{"formula": "VTaN2", "sg": "Pmm2", "xc": "PBE", "density [g/cm³]": 10.95, "mean distance to the nearest neighbour [Å]": 2.146, "lattice constant a [Å]": 2.789, "lattice constant b [Å]": 2.870, "lattice constant c [Å]": 4.924, "mean distance from the Ta site to its 6 nearest neighbours [Å]": 2.179}